Calculated properties

Within r2SCAN+rVV10, CsTaS3 (P63/mmc, hexagonal) is found to have an E_f of -1.34 eV/atom. GeMoN4 (R3m) was studied in r²SCAN, where its E_f equals -0.03 eV/atom. Cu3TaTe2Se2 (Cmm2, orthorhombic) was studied in HSE, where its E_f equals -0.53 eV/atom. Within r²SCAN, ScCu3Ga2 (P63/mmc, hexagonal) is found to have an E_f of -0.32 eV/atom.